DFT results

r2SCAN gives Hg$_{3}$BeS$_{4}$ (I-42m, #121) a high-frequency dielectric constant ε$_{∞}$ of 7.92, a minimum optical phonon frequency at q = 0 of 28 1/cm, a maximum phonon frequency ω$_{max}$ at Γ (with NAC) of 510 1/cm and an average frequency ω$_{avg}$ of the polar lattice vibrations of 65 1/cm.
HSE06 predicts that Ga$_{3}$BN$_{4}$ (Cm, #8) has a high-frequency dielectric constant ε$_{∞}$ of 5.14, a minimum optical phonon frequency at q = 0 of -120 1/cm and a maximum phonon frequency ω$_{max}$ at Γ (with NAC) of 976 1/cm.
r2SCANh gives La3Sc2Ga3O12 (Ia-3d) a high-frequency dielectric constant ε$_{∞}$ of 3.84, a minimum optical phonon frequency at q = 0 of 84 1/cm and a maximum phonon frequency ω$_{max}$ at Γ (with NAC) of 714 1/cm.
Measurements on MnS (P63mc) find an electronic permittivity of 6 (γ). HSE06, on the structure from r2SCAN+rVV10 predicts that gamma-MnS (P63mc) has a high-frequency dielectric constant ε$_{∞}$ of 5.08.